According to r²SCAN, In2Ba3O4S2 (space group I4/mmm) has an average Bader volume of Ba of 23.8 Å³, an average Bader volume of In of 14.6 Å³, an average Bader volume of O of 15.1 Å³ and an average Bader volume of S of 30.2 Å³.
According to r²SCAN, Sc4Os7Ge6 (scandium osmium germanide) (space group Im-3m) has an average Sc Bader charge of 1.64 e, an average Os Bader charge of -0.78 e and an average Ge Bader charge of -0.18 e.
According to r²SCAN, AlZnPt2Ni2Ti2 (space group P-4m2) has a nearest-neighbour Pt–Al distance of 2.59 Å, a nearest-neighbour Ti–Pt distance of 2.59 Å, a nearest-neighbour Ni–Zn distance of 2.61 Å and a nearest-neighbour Ti–Ni distance of 2.61 Å.
At the r²SCAN level, NiRuSi (nickel ruthenium silicide) (space group Pnma) shows an unscreened Drude plasma energy of 2.47 eV, a minimum Drude plasma frequency over polarization directions of 2.42 eV, a lowest-energy plasmon of 22.95 eV, a solar absorptance of an opaque sample of 46 %, a luminous transmittance T_lum for a 10 nm thin film of 22 % and a bandwidth of hyperbolic dispersion of 0.00 eV.